Computed values

Formula & Space group & Functional & Result \\
\hline
monoclinic BaZnF$_5$ & C2/c, monoclinic & GGA-PBEsol & density of states within about 0.4 eV of the Fermi level 0.765 states/eV per atom; shear modulus (Hill average) 15.47 GPa; Young's modulus (Hill average) 41.96 GPa; Poisson's ratio (Hill average) 0.356; longitudinal speed of sound in a polycrystal 4.136 km/s; transverse speed of sound in a polycrystal 1.956 km/s \\
Pt2Ag3Au3 & Fmmm & GGA-PBEsol & density of states within about 0.4 eV of the Fermi level 0.377 states/eV per atom; shear modulus (Hill average) 38.88 GPa; Young's modulus (Hill average) 108.7 GPa; highest zone-centre vibration of the computed cell 188.8 cm⁻¹; Poisson's ratio (Hill average) 0.397; longitudinal speed of sound in a polycrystal 3.700 km/s \\
In7N3As3Sb & Imm2 & WC & density of states within about 0.4 eV of the Fermi level 0.158 states/eV per atom \\
orthorhombic LaIr$_2$B$_2$N & Fmmm, orthorhombic & HSE & density of states within about 0.4 eV of the Fermi level 0.116 states/eV per atom \\
Hf6Nb2CrIn3 & Cmmm & HSEsol & density of states within about 0.4 eV of the Fermi level 0.560 states/eV per atom; energy of mixing from Hf2CrIn and Hf2NbIn in the P4/mmm structure 20.02 meV/atom \\
monoclinic ordered Sn$_{0.5}$Si$_2$Ge$_{0.5}$C$_2$ & Cm, monoclinic & LDA & density of states within about 0.4 eV of the Fermi level 0.088 states/eV per atom \\
monoclinic La$_3$GeSe$_2$ & C2/m, monoclinic & r²SCAN & density of states within about 0.4 eV of the Fermi level 0.357 states/eV per atom \\
W6Al2GaC3 & Cm & optB86b-vdW & density of states within about 0.4 eV of the Fermi level 0.604 states/eV per atom \\